DFT results

At the DFT (PBEsol) level, nitrogen at the coincidence-lattice interface of iridium (111) with the (0001) face of β-phase Si3N4 (1.60 nm² of interface per solute atom, surface cell ratio 25:3, relative rotation 30°, residual Si3N4 strain 3.2% / 3.2%) (remark: not checked against measurements; an idealized interface, with no sites tried inside the Si3N4) shows a solute binding energy at the most stable site relative to an interstitial site in bulk Ir, negative if bound of -2.38 eV. At the RPBE level, H at the coincidence interface between Ir(111) and bcc Ta(110) (one solute atom per 0.77 nm², with Ta strained 0.8% and -1.3% to fit a 6:5 surface-cell match at 19.5° rotation) (remark: not checked against measurements; an idealized interface, with no sites tried inside the Ta) shows a solute binding energy at the most stable site relative to an interstitial site in bulk Ir, negative if bound of -1.19 eV. At the r2SCAN meta-GGA level, N-doped Σ11 (113)[1-10] symmetric tilt grain boundary in fcc Ir (solute coverage of one atom per 0.86 nm²) (remark: this method missed its lab check) shows a solute binding energy at the most stable site relative to an interstitial site in bulk Ir, negative if bound of -0.50 eV. According to DFT (PBEsol), C at the coincidence interface of Ir(111) with TiN(001) (one solute atom per 1.02 nm², matched at 16:11 surface cells, rotated by 4.3°, TiN strained by 3.6% and 0.3%) (remark: not checked against measurements; an idealized interface, with no sites tried inside the TiN) has a solute binding energy at the most stable site relative to an interstitial site in bulk Ir, negative if bound of -2.49 eV. At the r2SCAN meta-GGA level, interfacial C at coincident Ir(111)/Ti(0001) (lowest-energy interstitial site, 1 solute atom per 1.02 nm², 16:13 surface-cell match, 13.9° rotation, Ti strains of 2.7% and 2.7%) (remark: not checked against measurements; an idealized interface, with no sites tried inside the Ti; the interface's composition is only metastable; a lower structure may exist) shows an energy change on moving the solute from an interstitial site in bulk Ir to the segregation site of -2.42 eV. At the r2SCAN meta-GGA level, C at the coherent interface of Ir(111) with Ru(0001) (one solute atom per 0.77 nm², matched at 1:1 surface cells, rotated by 0°, Ru strained by 0.5% and 0.5%) (remark: not checked against measurements; an idealized interface, with no sites tried inside the Ru) shows a solute binding energy at the most stable site relative to an interstitial site in bulk Ir, negative if bound of -0.50 eV. According to r2SCAN meta-GGA, N at the Ir(111)/α-quartz SiO2(0001) coincidence interface with O-terminated SiO2 (solute in place of Ir, 1.0 Å away from the interface plane, areal density one solute per 0.83 nm², 13:4 cell matching, rotation angle 13.9°, SiO2 in-plane strains of -0.4% and -0.4%) (remark: not checked against measurements; an idealized interface, with no sites tried inside the SiO2; the partner has distorted; the solute relaxes over 1 Å off that site) has an energy change on moving the solute from an interstitial site in bulk Ir to the segregation site of -1.15 eV.